We ran DFT (r2SCAN) on the (011) surface of CuAlTeS [I212121, #24] (top layer S, then Al and, on the other side, top layer Cu, then Te) and found that its mean surface energy is 0.32 J/m² and its mean tensile surface stress averaged over directions is 0.3 N/m.

We ran hybrid DFT (HSE06) on the (110) surface of MnV4Se8 [F-43m, #216] (top layer Se (out of VSe), then half a plane of Se, V (out of VSe) and MnV2Se4, from the bulk band edges) and found that its ionization energy is 5.82 eV.

We ran DFT (r2SCAN) on the (10-1) surface of cryolite-type Na3GaF6 (top layer F, then F) and found that its outer atoms move out from slab middle (F) is -0.21 Å.

When UHI2 [R3m] is calculated with r2SCAN+rVV10, the layer electron affinity is 3.36 eV, the layer thickness between outermost nuclei is 4.35 Å, the layer strain when freed is 0.0 %, the layer spacing in the crystal is 7.79 Å and the shortest contact between layers is 4.16 Å.

When Ni on Lu's site in LuBiO3 [Pnma] is calculated with hybrid DFT (HSE06), the transition level above valence band (0/-1) is 0.05 eV, the transition level below conduction band (0/-1) is 3.91 eV, the transition level above valence band (-1/-3) is 3.22 eV and the transition level below conduction band (-1/-3) is 0.74 eV.

When the (001) surface of SrPd2GaAl [P4/nmm, #129] (top layer half a plane of Sr, then Al) is calculated with DFT (r2SCAN), the work function is 2.48 eV.

We ran r2SCAN+rVV10 on IrTeSe4 [C2/m, #12] and found that its nearest neighbours (Ir–Se) is 2.50 Å and its nearest neighbours (Te–Se) is 2.76 Å.

We ran hybrid DFT (HSE06) on Ir vacancy in IrPTe [Pbca] (remark: further charges may be stable) and found that its transition level above valence band (0/-1) is 0.65 eV, its transition level below conduction band (0/-1) is 0.88 eV, its transition level above valence band (-1/-2) is 0.93 eV, its transition level below conduction band (-1/-2) is 0.60 eV, its transition level above valence band (-2/-3) is 1.28 eV and its transition level below conduction band (-2/-3) is 0.25 eV.